compound  symmetry  system  theory  D(E) averaged from about 0.2 eV below to about 0.2 eV above E_F [states/eV per atom]  mean Fermi velocity ⟨v_F⟩ [10⁵ m/s]  direction-averaged Drude plasma frequency [eV]  bare in-plane plasma frequency ω_p,ab [eV]  Drude plasma frequency for light polarized along c [eV]  ρ × λ (directional average) [10⁻¹⁶ Ω m²]
CaIrGaSi  R3m, rhombohedral  using the CaIrGaAl cell parameters  DFT-PBEsol  0.453  6.217  4.986  5.416  3.991  13.46